First-principles data

Q: What does r2SCAN+rVV10 give for Rb2Pa2Te5 (space group Cmce)?
A: The electron band mass is 1.50 m₀.

Task: estimate the r2SCAN+rVV10 result for Zr₆CI₁₄ (space group Cmce, orthorhombic).
Answer: electron band mass 1.00 m₀

Q: What does r2SCAN+rVV10 give for Cs₂RbK₃Br₆ (space group C2/m, monoclinic)?
A: The electron band mass is 0.39 m₀.

Q: What does DFT (r2SCAN) give for CaB₂S₄ (space group R3̄, rhombohedral)?
A: The electron band mass is 1.40 m₀.

Task: estimate the DFT (r2SCAN) result for CaBi₂RuO₆ (space group C2, monoclinic).
Answer: electron band mass 1.30 m₀

Q: What does r2SCAN+rVV10 give for double perovskite Cs₂NaYCl₆?
A: The electron band mass is 1.80 m₀.

Q: What does DFT (r2SCAN) give for Ca₇H₁₂Br₂ (space group P6̄, hexagonal)?
A: The electron band mass is 3.40 m₀.

Q: What does r2SCAN+rVV10 give for LaH₂I (space group P3̄m1, trigonal)?
A: The electron band mass is 1.10 m₀.